Calculated properties

At the r²SCAN molecular dynamics level, the recoil ejection of HfBr3 from the surface of HBr-dosed clean amorphous HfO₂, 7.5 HBr/nm² (one trajectory at 0 K in a 1.19 nm² cell, HfBr₃ recoiling as a unit along the outward normal with 3.584 eV, having 2 Hf-Br and 1 Hf-O bonds to the surface and its Hf 1.29 Å under the highest atom) (remark: may be off, as the trajectory didn't conserve energy well; a learned potential made the glass) shows a polar emission angle of HfBr₃(OH) on clearing the surface of 16 degrees, a parallel kinetic energy E∥ of HfBr₃(OH) on clearing the surface of 0.05 eV, a rotation-vibration kinetic energy of the HfBr₃(OH) fragment as it breaks free of the surface of 0.53 eV, a substrate kinetic energy as HfBr₃(OH) escapes from the surface of 0.70 eV and a largest substrate-atom displacement u_max at the instant the emitted HfBr₃(OH) gets clear of 2.50 Å.